Calculated properties

compound & symmetry & system & theory & remark & result \\
\hline
Cl/Si(100) at a coverage of 10.2 atoms/nm² (starting from the clean p(2×2) buckled-dimer surface) & - & one impact of a neutral 15 eV Ar atom, impinging along the normal, aimed 0.1 Å from the highest Si, with the line 1.85 Å from an Cl atom 1.0 Å over the top and 0.10 Å from an Si atom in the top level, surface at 0 K, depths below the host's highest atom (above it negative) & r2SCAN molecular dynamics & one trajectory, not a mean & projectile–nearest-atom separation at 1.3 fs 3.69 Å; projectile–nearest-atom separation at 8.9 fs 3.14 Å; projectile–nearest-atom separation at 16.7 fs 2.65 Å; projectile–nearest-atom separation at 24.9 fs 2.30 Å; projectile–nearest-atom separation at 35.9 fs 1.80 Å; projectile–nearest-atom separation at 38.4 fs 1.79 Å \\
gas-phase abstraction Rh(EtCp)(cod) + CH3 → Rh(cyclo[C(CHCH3)CHCHCHCH])(cod) + CH4 & - & cod: 1,5-cyclooctadiene & transition-state theory with Eckart tunneling on r2SCAN-D4//ωB97X-D3(BJ) & not checked against measurements & log10 of the high-pressure-limit rate constant (cm³ molecule⁻¹ s⁻¹) at 100 °C -16.1; log10 of the high-pressure-limit rate constant (cm³ molecule⁻¹ s⁻¹) at 200 °C -15.6; log10 of the high-pressure-limit rate constant (cm³ molecule⁻¹ s⁻¹) at 300 °C -15.2; log10 of the high-pressure-limit rate constant (cm³ molecule⁻¹ s⁻¹) at 400 °C -14.9 \\
elementary step (CH3)2NNH2* → CH3N(CH2)NH2* + H* on CH2CHCH2-covered Mo(110) with 2.7 preadsorbed CH2CHCH2 per nm² & - & 1.12 nm² surface supercell & rev-vdW-DF2 & this method missed its lab check on clean surfaces' barriers & E$_{TS}$ − E$_{IS}$, with the adsorbed reactant as initial state 0.41 eV; coverage-induced shift of the transition-state energy from its clean-surface value, both relative to the gas phase 0.70 eV \\
α-cristobalite SiO2(101) with 4.9 OCH3 per nm² & - & Al atom (in C2H6Al; bonded to 2 C, and to 2 O of the surface) of reacted AlMe3 (split into C2H6Al (on O) and C2H6 (with CH3 from the slab, with no bond to the surface)), coverage 0.61 per nm² & r2SCAN+rVV10 & other products may be lower & d_Al-C 1.96 Å; shortest Al–O_surf bond distance 1.75 Å; Al-O bond length to surface (max) 2.04 Å; z coordinate relative to the highest non-hydrogen atom of the slab without adsorbate 0.0 Å \\
ZrF$_{2}$(ads) → ZrF(ads) + F(ads) on Al-terminated D023-ZrAl$_{3}$(110) & - & - & RPBE//rev-vdW-DF2 & this method puts whole depositions too far uphill & reaction energy with each species adsorbed separately 0.12 eV \\
Ti(NH$_{2}$)$_{2}$Cl$_{2}$ + NH$_{3}$ → Ti(NH$_{2}$)$_{3}$Cl + HCl (gas-phase protonolysis) & - & - & PBE0-D3(BJ)//ωB97X-D3(BJ) & the same calculation in ωB97M-V missed its lab check on activation energies; the saddle lies below the separated products & enthalpy barrier at 298 K with respect to the free reactants on the singlet potential energy surface 47.1 kJ/mol \\
unmodified MgO (100) surface & - & ordered monolayer of the amine C12H27N (R-NH2 → RNH2*, R = dodecyl) & rev-vdW-DF2 & this kind of calculation missed its lab check & packing density with the lowest energy per molecule among 3.25, 3.79 and 4.55 4.55 molecules/nm² \\
SiO$_{2}$/4H-SiC(1-100) interface & - & Si atom (bonded to 3 O at 1.62 to 1.67 Å and 1 Si at 2.48 Å; 1.4 Å from the defect's centre; 4.4 Å into the amorphous SiO2 from the interface) at an O vacancy (charge 0; 5.4 Å into the amorphous SiO2 from the interface) in a stack & r2SCAN ΔSCF on HSE06 geometries & atoms' shifts narrowly missed their lab check; one small model of the interface; the frozen core made Si's shifts 12% too large in test molecules; includes this model's interface dipole & Si 2p binding energy shift with respect to the average in the interior of defect-free 4H-SiC 1.91 eV \\
cubic ZnSe & F-43m & under uniaxial tension along [110], all other stress components relaxed & RPBE & - & true stress in tension at 30% strain 7.65 GPa \\
cubic InAl$_{3}$As$_{4}$ & P-43m & barium-on-indium substitution ($\mathrm{Ba_{In}}$), ordered alloy & r2SCAN meta-GGA & - & no. of unpaired electrons for defect charge +1 0.0; no. of unpaired electrons for defect charge 0 1; no. of unpaired electrons for defect charge -1 0.0 \\
Si at the Σ13 symmetric tilt grain boundary of bcc W with boundary plane (510) and tilt axis [001] & - & area per solute atom of 0.77 nm² & r2SCAN meta-GGA & not checked against measurements & surface segregation energy from a substitutional site in bulk W, solute at its most stable site on either fracture surface (negative if bound) -2.94 eV \\
bare Co(0001) slab & - & O atom (bonded to S) of intact adsorbed MeSO3H, adsorbed at an areal density of 1.19/nm² & RPBE ΔSCF on r2SCAN+rVV10 geometries & its lab check passed, but had no case like this; at best metastable, as a reacted form is lower & E$_{B}$(O 1s) (E$_{F}$ = 0, calibrated to one experimental line) 532.22 eV \\